Simulation summary

Q: What does optB86b-vdW on r2SCAN geometries give for vacancy-mediated migration of Au in Mo2N (molybdenum nitride) in I4_1/amd (occupying the Mo lattice site, associated with a missing Mo atom) (remark: not checked against measurements; the host's order may not be its lowest; the perfect host can distort, which makes this less sure; may not be converged with the cell's size)?
A: The binding energy of the solute–vacancy pair (positive values mean binding) is 0.82 eV.

Task: estimate the HSE06 on r2SCAN+rVV10 geometries result for antipolar orthorhombic (Pbca) HfO2 (clamped to the polar phase's (111) plane at +1% biaxial strain, in its own lowest orientation) (remark: not checked against measurements).
Answer: relative energy with respect to the ferroelectric Pca2_1 film -9.2 meV per formula unit

Q: What does DD-PBE0 on HSE06 geometries give for the Mn_{Si} defect in 4H-SiC (4H polytype, charge -2, spin 5/2, on the hexagonal site of Si, about C3v symmetry, nucleus: Mn with 4 C at 2.06 to 2.07 Å, part of the defect and with the most spin)?
A: The ∫(ρ↑ − ρ↓) dV over the atom's Voronoi cell is 4.238 electrons.

Q: What does ωB97M-V without VV10//ωB97X-D3(BJ) give for gaseous HfCl2(OH)2 (name: dichlorodihydroxohafnium) (remark: not checked against measurements)?
A: The mean static electronic polarizability volume α′ is 11.0 Å3.

Q: What does RPBE give for pseudomorphic Al on bare TiN(100) (remark: the same calculation in r2SCAN+rVV10 missed its lab check on wetting)?
A: The per-atom energy of deposited monolayer 1 relative to the unstrained bulk metal (negative if the film wets the substrate) is 0.34 eV, the layer 2 addition energy per atom, relative to the equilibrium bulk metal is 0.12 eV, the layer 3 addition energy per atom, relative to the equilibrium bulk metal is 0.13 eV, the change in surface energy on adding the first monolayer, relative to the bulk metal is 0.61 J/m² and the E_b per atom at 1 ML vs. free atoms (positive = bound) is 2.82 eV.

Task: estimate the r2SCAN+rVV10//rev-vdW-DF2 result for splitting of chemisorbed CH3CCH2 into adsorbed CH3CCH and a hydrogen adatom on Al-terminated Al3Ti(110) (remark: the same calculation in rev-vdW-DF2 missed its lab check).
Answer: activation energy (E_a) relative to the adsorbed reactant state 0.52 eV

Q: What does r2SCAN-D4//PBE0-D3(BJ) give for the gas-phase reaction Nb(OEt)5 + H2 → NbH(OEt)4 + EtOH (remark: not checked against measurements; the saddle lies below the separated products)?
A: The one-step enthalpic barrier at 298 K, measured from the isolated reactants is 100.6 kJ/mol.

Q: What does harmonic transition-state theory on RPBE//rev-vdW-DF2 give for the reaction Ti(CH2)(CH3)Cp2* → Ti(CH3)Cp2* + CH2* on Si-terminated C54-TiSi2(111)?
A: The base-10 logarithm of the forward reaction rate constant in s⁻¹ at 200 °C is 4.1, the base-10 logarithm of the forward reaction rate constant in s⁻¹ at 300 °C is 5.6, the base-10 logarithm of the forward reaction rate constant in s⁻¹ at 400 °C is 6.6 and the log10 of the reverse reaction rate per site in s⁻¹ at unit coverages and 300 °C is 7.2.

Task: estimate the HSE06+rVV10 on r2SCAN+rVV10 geometries result for one Mo atom on free-standing monolayer 1H-MoS2 with one Mo vacancy (adsorption site, 80-atom periodic sheet).
Answer: top filled electronic level, measured from the vacuum level on the side where the atom sits -6.45 eV and LUMO energy relative to the vacuum level on the atom's side -4.27 eV

Q: What does DFT (LDA) give for rutile TiO2 ((100) film at -1% biaxial strain, space group Pnnm, the ideal rutile cell's axes, single domain at 0 K and fixed strain) (remark: the same calculation in r2SCAN+rVV10 missed its lab check; undoped rutile TiO2 comes out much too soft)?
A: The large-signal out-of-plane permittivity over ±1 MV/cm is 167, the induced polarization along the film normal at E = 1 MV/cm is 14.72 μC/cm² and the ESD (1 MV/cm, field normal to film) is 6.95 J/cm³.

Q: What does hybrid DFT (HSE06) give for an O vacancy with added 2 H near the interface of amorphous Al2O3 on amorphous In3GaZn2O8 (5.2 Å into the amorphous Al2O3 from interface 1) (remark: one site in one model; a nearby site is lower; a lower state of another sort isn't counted; a lower structure may be missing; not checked against measurements)?
A: The energy required to remove 2 H as free atoms, with the charge staying at +2 is 5.32 eV and the total energy gain from adding 2 free H atoms, with the Fermi level at the bottom of the conduction band of amorphous In3GaZn2O8 is 5.32 eV.

Task: estimate the r2SCAN+rVV10//rev-vdW-DF2 result for the reaction MoO2Br2(g) + 2 H2(g) + 2/3 NH3(g) → Mo(s) + 1/3 N2(g) + 2 HBr(g) + 2 H2O(g) (remark: this method missed its lab check, putting depositions too far uphill).
Answer: reaction energy from total electronic energies 1.13 eV, Gibbs free energy of reaction at 200 °C and 1 bar partial pressure of each gas 0.74 eV, Gibbs free energy of reaction at 300 °C and 1 bar partial pressure of each gas 0.63 eV and Gibbs free energy of reaction at 400 °C and 1 bar partial pressure of each gas 0.53 eV

Task: estimate the harmonic transition-state theory on r2SCAN+rVV10//rev-vdW-DF2 result for the reaction CHCCCHCHC* → CHCHCCCH* + C* on Ni/Si-terminated NiSi(111) (remark: the same calculation in rev-vdW-DF2 missed its lab check on barriers; the surface itself rearranges).
Answer: log10 of the reverse reaction rate per site in s⁻¹ at unit coverages and 300 °C 0.0

Q: What does HSE06//r2SCAN+rVV10 give for initially bare Si0.5Ge0.5(100), with buckled dimers (p(2×2)), after adsorbing 1.6 HCl per nm² (A = 1.23 nm² per surface cell) (remark: one random arrangement of the alloy; r2SCAN+rVV10 missed its lab check on level shifts)?
A: The energy of the highest occupied electronic state in the slab's upper half, with the vacuum level at zero is -5.61 eV and the local LUMO energy in the slab's upper half (vacuum level as zero) is -4.72 eV.

Task: estimate the RPBE//r2SCAN+rVV10 result for the reaction GeH3CH3(g) → GeH2CH3* + H* (dissociative adsorption) at two bonded surface atoms (bare Si and bare Si) on otherwise H-covered Si(110) (1.25 nm² cell) (remark: not checked against measurements).
Answer: adsorption energy before reaction (negative if bound) 0.07 eV and E(product) − E(separated reactants) -1.66 eV

Q: What does HSE06 on r2SCAN geometries give for a Zn atom (bonded to 4 O at 1.92 to 2.05 Å) in non-crystalline In–Ga–Zn oxide with [In]:[Ga]:[Zn] = 2:1:2 (defect-free, melt-quenched sample 1) (remark: such values missed their lab check; a learned potential made the glass)?
A: The ⁶⁷Zn NQCC (C_Q) is 19.9 MHz.

Task: estimate the HSE06 on r2SCAN geometries result for an O atom (bonded to 2 In, 1 Ga and 1 Zn; 3.43 Å from the defect) at interstitial H (charge -1; as a hydroxyl; nearest metals Zn at 2.4 Å, Ga at 2.7 Å, In at 2.8 Å, In at 2.9 Å and Zn at 3.3 Å) in amorphous InGaZnO4 (remark: such values missed their lab check; a learned potential made the glass; metals trap two of the electrons, and in HSE06 such forms are almost never as stable as charge +1; includes a lasting rearrangement of the glass).
Answer: ¹⁷O C_Q 2.38 MHz

Task: estimate the CCSD(T)//ωB97X-D3(BJ) result for gaseous hmds (name: bis(trimethylsilyl)aminyl radical).
Answer: adiabatic electron affinity 2.74 eV

Q: What does transition-state theory on optB88-vdW//r2SCAN+rVV10 give for the reaction MeSH → SMe* + H* (by S-H scission, with the H going to the surface's N; MeSH = methanethiol) on clean (100) surface of TiN (at a gas pressure of 10 Pa, in a 1.16 nm² simulation cell) (remark: r2SCAN+rVV10 missed its lab check on sticking probabilities; the product can fall back, so it assumes a further step that takes 1 s; with estimated vibrations)?
A: The log10 of the site-normalised net rate (s⁻¹) at 150 °C, parallel reactions not considered is -5.1, the log10 of the site-normalised net rate (s⁻¹) at 250 °C, parallel reactions not considered is -6.6, the log10 of the site-normalised net rate (s⁻¹) at 350 °C, parallel reactions not considered is -7.5 and the log10 of the site-normalised net rate (s⁻¹) at 450 °C, parallel reactions not considered is -8.2.

Q: What does DFT (PBEsol) give for La-doped monoclinic ZrO2 (P21/c) with La on 6.25% of cation sites and charge-compensating vacancies on 1.56% of O sites (coherent with the (001) plane of the polar phase at +3% biaxial strain, in its own most stable orientation, one SQS supercell (Zr30La2O63)) (remark: not checked against measurements)?
A: The average low-frequency dielectric constant at constant strain is 21.9, the clamped static ε_⊥ with the long axis and the twofold axis in-plane is 24.2, the average ion-clamped dielectric constant ε_∞ is 5.23, the smallest principal component of the clamped static dielectric tensor is 18.8, the middle principal static relative permittivity at fixed strain is 22.8 and the largest eigenvalue of the static dielectric tensor at fixed strain is 24.2.

Task: estimate the B2GP-PLYP-D3(BJ)//ωB97X-D3(BJ) result for the gas-phase dissociative electron attachment e⁻ + RhCp(C4H6) → Rh(C4H6) + Cp⁻ (ligand: butadiene) (remark: not checked against measurements).
Answer: thermodynamic energy threshold E_thr at 0 K 2.98 eV

Task: estimate the ωB97X-D3(BJ) result for the transition state of the gas-phase ligand exchange Co(acac)2 + BH3 → CoH(acac) + BH2OC(CH3)(CHC(CH3)(O)) (quartet path, step 1 of 2; acac: acetylacetonate).
Answer: length of the Co–O bond that is cleaved in the reaction 2.01 Å, Mayer bond order of the Co–O bond broken in the reaction 0.63, length of the B–H bond that is cleaved in the reaction 1.25 Å, Mayer bond order of the B–H bond broken in the reaction 0.80, Co-H internuclear distance for the bond formed in going from reactants to products 2.01 Å and Co-H Mayer bond order (bond formed by the reaction) 0.21

Q: What does transition-state theory on CCSD(T)//PBE0-D3(BJ) give for the gas-phase reaction SiMe3Et → SiHMe3 + C2H4 (remark: not checked against measurements)?
A: The base-10 logarithm of the high-pressure limiting rate constant (in s⁻¹) at 200 °C is -29.5, the base-10 logarithm of the high-pressure limiting rate constant (in s⁻¹) at 300 °C is -22.1 and the base-10 logarithm of the high-pressure limiting rate constant (in s⁻¹) at 400 °C is -16.9.

Q: What does DFT (r2SCAN) give for an additional C atom in a-W2N (in one cell, at the highest saddle of the easiest endless path, with nearby atoms W 2.04, W 2.05, W 2.09, W 2.13, W 2.50 Å away) (remark: a learned potential made the glass; no mode is imaginary here, as the unstable one also moves the host)?
A: The vibration frequency of the softest of the three carbon modes in a static host is 135 cm⁻¹, the C local vibrational mode (LVM) frequency (middle of three, fixed host) is 678 cm⁻¹ and the vibration frequency of the stiffest of the three carbon modes in a static host is 728 cm⁻¹.